formula  symmetry  theory  enthalpy of formation [eV atom⁻¹]
Pu(PO4)F  Pnma  r2SCAN+U  -3.16
EuNb6Cl18  R-3  r2SCAN+rVV10  -1.77
Bi6MgO7(PO4)2  C2  r2SCAN  -1.86
ordered Hf0.75Ti0.25C  Cmmm  r2SCAN  -1.02
Ra3Hf2Se7  I4/mmm  r2SCAN+rVV10  -1.96
VMn11Ga2Al2  R-3m  r2SCAN  -0.21
Ti4Ru7Sb6  Im-3m  r2SCAN  -0.29
BaAu4In6  P-6m2  r2SCAN  -0.46
Nb2Mo2C3  C2/m  r2SCAN  -0.39
Ba3Sr2Pt2  C2/m  r2SCAN  -0.58
BaPt2CuGa4  R-3m  r2SCAN  -0.57
Ti2IrPd2PtAl2  P-4m2  r2SCAN  -0.92
Rh3Zn3Sb  R-3m  r2SCAN  -0.41
InRhF6  R-3  r2SCAN  -2.29
Ba2CuGa3Al4  P-4m2  r2SCAN  -0.36
La3Ni2Zn4  C2/m  r2SCAN  -0.34